Calculations on a 2D form of Ga6Te3Se2S (uniaxial ε = +6% along the shortest lattice translation) with PET-MAD-S 1.6 (machine-learned potential) yield an E(ε) − E(0) of 21.43 meV atom⁻¹ and a uniaxial stress (tension positive) of 3.329 N/m.